First-principles data

[r2SCAN+rVV10] OsPr3I3 (space group P21/m): shear modulus = 16.4 GPa, Young's modulus = 41.1 GPa, Poisson ratio = 0.25, density = 6.64 g/cm³, hydrostatic bulk modulus = 27.2 GPa, universal anisotropy index = 0.51